- orthorhombic YBO2Se(100) surface (Cmc2_1), 5.6 Å thin film: HSE06 E_vac − E_CBM 1.89 eV
- hexagonal PdVS2(11-20) surface (P-6m2), 9.2 Å thin film: r²SCAN work function Φ 4.69 eV
- tetragonal Pd3Co(110) surface (P4/mmm), 3.8 Å thin film: HSE06 average DOS within approximately ±0.2 eV of the Fermi level 0.431 states/eV per atom, largest atomic spin magnetic moment 2.607 Bohr magnetons
- LiP (P21/c), (010) surface, 4.9 Å film: HSE06 (remark: doubtful: it includes the strain energy of another functional's geometry) surface energy γ 0.62 J/m²